Calculated properties

With r2SCAN, we obtain for MgY3Ca3S8 (R-3m, rhombohedral) a shear modulus of elasticity of 44.0 GPa, a tensile modulus of 109 GPa, a Poisson's coefficient ν of 0.23, a density ρ of 3.21 g/cc, a K of 68.2 GPa and a universal elastic anisotropy (A_U) of 0.50.

Calculations on TbCuAs2 (P4/nmm) with r2SCAN yield a perceptual lightness L* of 72, a redness (a*) of 5, a CIELAB yellow-blue coordinate b* of 4 and a CIE 1976 a,b chroma of 7.

Calculations on AlAg2La6 (Immm, orthorhombic) with r2SCAN yield a DOS at E_F of 1.22 per eV per atom.

Calculations on W3NbTa6 (P2_1/m, monoclinic) with r2SCAN yield a Ta-5d N(E_F) per eV per Ta atom of 0.80, a Nb-4d N(E_F) per eV per Nb atom of 1.01 and a W-5d N(E_F) per eV per W atom of 0.75.

With r2SCAN, we obtain for InCuCoHf (F-43m, cubic) a magnitude of m_s(Co) with SOC of 1.52 μ_B.

With r2SCAN, we obtain for TaTi2ZrN4 (P2/m, monoclinic) a Re(ε) at 633 nm of -15 and an imaginary part of the dielectric constant at a wavelength of 633 nm of 3.4.

With r2SCAN, we obtain for ordered Sr0.5Ca0.5Pd2 (F-43m, cubic) an average volume of strontium atoms by Bader partitioning of 17.6 Å3, an average volume of calcium atoms by Bader partitioning of 13.8 Å3 and an average volume of palladium atoms by Bader partitioning of 21.4 Å3.

With r2SCAN, we obtain for Y3Mg3PtZn2 (P-62m) a shortest Mg–Pt bond length of 2.75 angstrom, a shortest Mg–Zn bond length of 2.89 angstrom and a shortest Y–Pt bond length of 3.00 angstrom.